Simulation summary

With r2SCAN-D4//ωB97X-D3(BJ), we obtain for the Si(CF3) + H⁺ + 2e⁻ channel in the electron ionization of gas-phase SiH(CF3) (remark: not checked against measurements) a reaction threshold energy from thermochemistry at 0 K of 16.73 eV.

Calculations on the gas-phase dissociative electron attachment e⁻ + SnMe(vinyl) → Sn(vinyl)⁻ + CH3 with r2SCAN-D4//ωB97X-D3(BJ) (remark: not checked against measurements) yield a reaction threshold energy from thermochemistry at 0 K of 0.95 eV.

Calculations on the gas-phase ion-pair formation e⁻ + CuHF → CuF⁺ + H⁻ + e⁻ with B2GP-PLYP-D3(BJ)//ωB97X-D3(BJ) (remark: not checked against measurements) yield a reaction threshold energy from thermochemistry at 0 K of 11.75 eV.

Calculations on the gas-phase dissociative electron attachment e⁻ + LaBr2 → LaBr + Br⁻ with ωB97M-V//ωB97X-D3(BJ) (remark: not checked against measurements; a ground state's spin is unsure; spin-contaminated) yield a reaction threshold energy from thermochemistry at 0 K of 1.23 eV.